With RPBE, we obtain for the L21 AlTiCu₂ (1 1 0) surface an adsorption energy of N by RPBE of -1.91 eV.
With RPBE, we obtain for the In₂Sr₆O (1 1 0) surface in Fm-3m an adsorption energy of N by RPBE of -1.00 eV.
Calculations on Ni4B3 in Pnma with RPBE yield an adsorption energy of N by RPBE of -0.92 eV.
With RPBE, we obtain for the (410) surface of HoRh4Si2 in Pnma an adsorption energy of N by RPBE of -0.04 eV.
With RPBE, we obtain for the W₅Nb₃ (1 1 1) surface in Im-3m (slab: large) an adsorption energy of N by RPBE of -1.57 eV, an adsorption energy of O by RPBE of -1.60 eV and an adsorption energy of N less that of O by RPBE of 0.03 eV.